Calculated properties

Hf2PtCu [P21/m] by r2SCAN => lightness (L*) 77, a* value 0.00, b* 11, metric chroma C*_ab 11
Y3CoGa3Sn2 [P-62m] by r2SCAN => EFG V_zz (Y) -0.92 ×10²¹ V/m², EFG asymmetry parameter η at the Y site 0.84, EFG V_zz (Co) 4.91 ×10²¹ V/m², EFG asymmetry parameter η at the Co site 0.00, size of the Co NMR quadrupolar coupling C_Q 49.8 MHz, highest Co NQR frequency 10.7 MHz